Calculated properties

DFT (r2SCAN) gives SrScAs (space group P4/nmm) a cell volume per atom of 29.7 Å3/atom. DFT (PBEsol) gives ScBiO3 (space group Cc) (ε_biax = +1.5% in the (001) plane) a lattice parameter a of 9.974 Å, a lattice parameter b of 5.869 Å, a c of 9.948 Å, a density of 7.292 g/cm3, an avg. NN distance rNN of 2.106 Å and a shortest Bi nearest-neighbour distance of 2.181 Å. DFT (PBEsol) predicts that ordered Al0.25Ga0.75P (space group P3m1) (shear strain of +5.4% between the [0001] and [1-100] directions) has a min. optical phonon freq. at Γ (imag. as negative) of 60.77 cm^-1. DFT (r2SCAN) predicts that Y2Fe2CSi2 (space group C2/m) (at 4.5 GPa) has a longest Y–neighbour distance in the first coordination sphere of 2.540 Å and a volume change of -3.136 %. PET-MAD-S 1.6 (machine-learned potential) gives Cd6Se3Te2S (space group P31m) a transverse wave speed cT in a polycrystalline solid of 1.590 km s⁻¹ and a Debye temperature from elastic constants of 171.1 K. DFT (r2SCAN) predicts that Mg5ZnO6 (space group P-3m1) (at 20 GPa) has a cell volume per atom of 8.5 Å3/atom. hybrid DFT (HSE06) predicts that LaAlSeS (space group Pm) (ε_biax = +0.8% in the (001) plane) has a longest La–neighbour distance in the first coordination sphere of 3.187 Å. HSE12s gives Mn2CoZn (space group P4mm) (at a pressure of 5 GPa) a D(E) averaged from about 0.2 eV below to about 0.2 eV above EF of 0.210 states/eV per atom, a spin polarisation in the vicinity of the Fermi level of 2.78 % and a maximum site-projected spin moment of 4.566 Bohr magnetons. DFT (r2SCAN) predicts that YTlSe2 (space group R-3m) has a cell volume per atom of 29.2 Å3/atom. HISS gives Ca3Cd (space group Pm-3m) a min. optical phonon freq. at Γ (imag. as negative) of 65.90 cm^-1. WC predicts that A15 Mo3Al has a D(E) averaged from about 0.2 eV below to about 0.2 eV above EF of 0.460 states/eV per atom. N12 predicts that Y2Au3Zn (space group R-3m) has a calculated E_gap of 0.00 eV. r²SCAN+D4 predicts that Ga5P3AsSb (space group R3m) has an enthalpy of formation of -0.39 eV atom⁻¹. MACE-MPA-0 (machine-learned potential) predicts that PtAg5 (space group P2/m) has a max. Γ phonon freq. (computed cell) of 161.0 cm^-1. DFT (r2SCAN) gives AlY2LuO6 (space group P3m1) an effective mass of electrons of 0.52 m0. DFT (r2SCAN) gives NiAl (space group P6_3/mmc) a density of 5.151 g/cm3, an avg. NN distance rNN of 2.412 Å, a lattice parameter a of 3.575 Å, a c of 4.990 Å and an average nearest-neighbor distance at the 6-coordinate Al site of 2.412 Å. Experiment gives NiAl (Pm-3m) a density of 5.86 g/cm³. DFT (PBEsol) gives PtNi2Ga3 (space group P4/mmm) a D(E) averaged from about 0.2 eV below to about 0.2 eV above EF of 0.453 states/eV per atom. DFT (PBEsol) gives TaReMoP3 (space group Cm) a bulk modulus B of 240 GPa. DFT (r2SCAN) gives Rb2AuBr (space group P4/mmm) an effective mass of electrons of 0.42 m0. TM gives Co2Ir2Ni (space group Cm) a net magnetization of 0.78 μB/atom. WC predicts that Zr2TiAuN (space group P4/mmm) (with the lattice vectors of Zr2VAuN) has a calculated E_gap of 0.00 eV. MACE-MPA-0 (machine-learned potential) gives Ba2RuTlO6 (space group Fm-3m) (remark: not the ground state) a G_Hill of 47.21 GPa, a VRH Young's modulus of 123.9 GPa, an elastic stiffness constant C11 of 177.8 GPa, an elastic stiffness constant C12 of 75.58 GPa, an elastic stiffness constant C44 of 44.79 GPa and an isotropic Poisson ratio (VRH) of 0.312. DFT (r2SCAN) predicts that Zr4As3PTe2Se2 (space group P1) has a max. Γ phonon freq. (computed cell) of 286.8 cm^-1 and an energy of mixing ΔE_mix (reference states: Zr2As2TeSe and Zr2P2TeSe, both in space group Imm2) of 2.080 meV/atom. DFT (LDA) gives tetragonal KN3 (remark: doubtful: it includes the strain energy of another functional's geometry) an enthalpy of formation of -0.39 eV atom⁻¹. Experiment gives it a formation enthalpy of -0.33 kcal/mol. PET-OMAD-S (machine-learned potential) gives SrO (space group P63/mmc) (started as P63/mmc) a G_Hill of 24.61 GPa, a VRH Young's modulus of 66.47 GPa, an energy relative to the rock-salt phase of 69.53 meV/atom and an isotropic Poisson ratio (VRH) of 0.350. Measurements on SrO (Fm-3m) find a shear modulus of 58.7 GPa and a Poisson's ratio of 0.21. Measurements on SrO (cubic, Fm-3m) find a Young's modulus of 143 GPa (293 K, polycrystal average from single-crystal data). PET-OMat-S+D3(BJ) (machine-learned potential) gives In2Ga3AsP4 (space group R3m) a cell volume per atom of 22.8 Å3/atom. evGW0@r²SCAN gives GaAl2Sb3 (space group P3m1) (at a pressure of 2 GPa) a calculated E_gap of 1.53 eV. PET-OMAD-S (machine-learned potential) gives CuBr3 (space group R-3m) (remark: without LO-TO splitting) a highest-frequency Γ mode without LO–TO splitting of 175 cm^-1. PET-MAD-S 1.6 (machine-learned potential) predicts that Cd3HgSTe3 (space group P3m1) has a min. optical phonon freq. at Γ (imag. as negative) of 14.65 cm^-1. DFT (r2SCAN) predicts that HfWNb2C4 (space group Pmmm) has a density of 10.99 g/cm3, an avg. NN distance rNN of 2.221 Å, a lattice parameter a of 3.169 Å, a lattice parameter b of 4.479 Å, a c of 6.349 Å and an average nearest-neighbor distance at the 6-coordinate Nb site of 2.242 Å. DFT (r2SCAN) gives MoTaAlC (space group P-6m2) a density of 9.510 g/cm3, an avg. NN distance rNN of 2.303 Å, a lattice parameter a of 3.060 Å, a c of 13.61 Å and an average nearest-neighbor distance at the 3-coordinate Mo site of 2.112 Å. PET-OMat-S (machine-learned potential) predicts that Ti6HfNb2In3 (space group Cmmm) (remark: without LO-TO splitting) has a highest-frequency Γ mode without LO–TO splitting of 238 cm^-1.